First-principles data

Sn₆TeSe₃S₄ (P1, #1) by DFT (PBEsol) -> average distance from Se to its 5 nearest neighbors 2.938 Å